Computed values

With HSE06-D3(BJ)//r2SCAN+rVV10, we obtain for the reaction SiMe3(NHSiMe3) → hmds* + H* (by N-H scission, opening one of the surface's Si-O bonds; SiMe3(NHSiMe3) = hexamethyldisilazane) on methylated amorphous SiO2 with 2.8 × 10¹⁴ Si-CH3/cm² and 1.4 × 10¹⁴ OH/cm² (SiOCH model) (1.45 nm² surface unit cell) (remark: r2SCAN+rVV10 missed its lab check on barriers; a higher saddle may lie on the way; one patch of a glass that a learned potential made; the saddle may be that of another motion; the slab may have a lower form) an activation barrier (from the adsorbed state) of 2.04 eV and a transition-state energy (relative to the separated reactants) of 0.90 eV.

Calculations on the reaction Si-H* + SiMe3(NMe2) → Si-SiMe3* + HNMe2 (SiMe3(NMe2) = (dimethylamino)trimethylsilane) on β-Si3N4(0001) with 6.0 Si-H/nm² and 6.0 NH/nm² (1.50 nm² surface unit cell) with ωB97M-V//r2SCAN+rVV10 (remark: r2SCAN+rVV10 missed its lab check on barriers) yield an activation barrier (from the adsorbed state) of 2.41 eV and a transition-state energy (relative to the separated reactants) of 1.75 eV.

Calculations on the etch step (*Ge)2SiF2 + F(g) → (*Ge)SiF3 + *Ge• (F• breaking the Si-Ge back bond, from the Si side; once the site has reacted with 1 F2; Ge in place of three of the site's Si neighbours) on Si(100)-(2×1) surface with every surface dimer terminated by one F per atom (surface unit cell of 1.18 nm²) with rev-vdW-DF2//r2SCAN+rVV10 (remark: r2SCAN+rVV10 missed its lab check on barriers; a barrierless path may exist; its electronic state is in doubt; semilocal DFT tends to lower or remove radicals' barriers; the path was followed in a higher electronic state; the saddle covers only a later part of the step) yield an activation barrier (from the start of the path) of 0.03 eV and a transition-state energy (relative to the separated reactants) of -3.81 eV.

Calculations on the reaction Cl* + Ge2H6 → H* + GeH2(GeH3)Cl on (2×1)-reconstructed Si0.5Ge0.5(100) with each dimer atom capped by one Cl (1.22 nm² surface unit cell) with r2SCAN+rVV10 (remark: this method missed its lab check on barriers; a lower path may exist; a lower, reacted state exists; one random arrangement of the alloy) yield an activation barrier (from the adsorbed state) of 1.41 eV.

With rev-vdW-DF2//r2SCAN+rVV10, we obtain for the reaction C4H12NOSi* + H* → C4H13NOSi at a full inhibitor layer of bis(dimethylamino)dimethylsilane (bound by SiMe2(NMe2)2 + H* → SiC4H12N* + C2H7N; 1.7 per nm²) on a-HfO2 slab with 6.7 surface OH per nm² (1.19 nm² surface unit cell) (remark: r2SCAN+rVV10 missed its lab check on layers' densities and losses; one patch of a glass that a learned potential made) an activation barrier of 1.06 eV, a reaction energy (to the adsorbed products) of 1.02 eV, a reaction energy (to the separated products) of 2.44 eV and a desorption energy of the gaseous product of 1.41 eV.

Calculations on the reaction MoCl5 → MoCl5* (between the inhibitors) at a full inhibitor layer of hexanethiol (bound by HexSH → C6H13S* + ½ H2; 6.1 per nm²), less one molecule per cell, on bare W(110) (1.48 nm² cell) with r2SCAN+rVV10 (remark: not checked against measurements; the adsorbed precursor is ionized, so this holds only at about one per cell; the inhibitors move aside, over an unknown barrier; the reference layer relaxed to a lower form; the top may be a constrained point on the way into the layer) yield an activation barrier (from the adsorbed state) of 1.07 eV.

With r2SCAN+rVV10, we obtain for the reaction NH3 → NH2* + H* (dissociative adsorption) on clean α-Al2O3(0001) surface (surface cell area 1.37 nm²) (remark: this method missed its lab check on barriers) an activation barrier (from the adsorbed state) of 0.91 eV, a transition-state energy (relative to the separated reactants) of -0.91 eV and a reverse barrier of 0.06 eV.

With r2SCAN+rVV10, we obtain for the reaction O-H* + O-AlCl2* → (O)2AlCl* + HCl (later ligand exchange; following O-H* + AlCl3 → O-AlCl2* + HCl; the grafted Al is bonded to one O and one OH of the surface) on amorphous InGaZnO4 with 6.9 OH per nm² (1.16 nm² cell) (remark: this method missed its lab check on barriers; may be largely strain; one patch of a glass that a learned potential made; the products lie above the transition state; the saddle covers only part of the step) an activation barrier of 1.02 eV.

With rev-vdW-DF2//r2SCAN+rVV10, we obtain for the reaction [C2H3O2]* + HfCl4 → Cl* + [C2H3O2]HfCl3 at a full inhibitor layer of acetic acid (bound by AcOH + OH* → C2H3O2* + H2O; 3.4 per nm²), less one molecule per cell, on a-WO3 surface (4.1 OH nm⁻²) representing the native oxide of tungsten (1.46 nm² surface unit cell) (remark: not checked against measurements; a structure isn't fully relaxed; from a constrained structure, not a true saddle; one patch of a glass that a learned potential made) an activation barrier (from the adsorbed state) of 1.30 eV.

With r2SCAN+rVV10, we obtain for the reaction SiH2(g) → SiH2* (addition to dangling bonds; one Si atom bonds to the bare site) at a bare Si atom on otherwise H-terminated 4H-SiC(0001) (Si-H at a neighbouring site, 0.98 nm² periodic surface cell) (remark: this method missed its lab check on barriers; no saddle was found) an activation barrier (from the start of the path) of 0.00 eV.

With rev-vdW-DF2 on r2SCAN+rVV10 geometries, we obtain for the reaction Si-N + H2O → Si-OH + H-N of one molecule with one Si-N bond in a-Si4O5N2 (at the bond with the most stable TS found) (remark: barely checked against measurements; a learned potential made the glass; probably about 0.2 eV too low, to judge by coupled cluster on molecules; the attacked bond doesn't fully break) an activation barrier (from the molecule's lowest state beside the bond) of 0.62 eV.

Calculations on the reaction N-AlMe(OiPr)* + H → N-AlMe* + iPrOH (ligand's removal by a hydrogen atom; following N-H* + AlMe2(OiPr) → N-AlMe(OiPr)* + CH4; the grafted Al is bonded to one N and one NH2 of the surface) on AlN (10-10) surface, NH2:Al = 1:1 and H:N = 1:1 in the top layer, NH2 on Al and H on N (surface cell area 0.93 nm²) with rev-vdW-DF2//r2SCAN+rVV10 (remark: not checked against measurements) yield an activation barrier (from the adsorbed state) of 0.51 eV, a transition-state energy (relative to the separated reactants) of 0.17 eV, a reverse barrier (from the adsorbed products) of 0.10 eV and an overall barrier (largest rise from any state to a later one, desorption included) of 0.77 eV.